DFT results

double perovskite ScBa2SbO6 by DFT (r2SCAN) → theoretical density 6.42 g/cm^3, formation energy ΔEcp relative to the most competing phases -125 meV/atom, crystal binding energy relative to isolated atoms 5.70 eV per atom; vs experimental value: ScBa2SbO6 (tetragonal): density = 6.54 g/cm³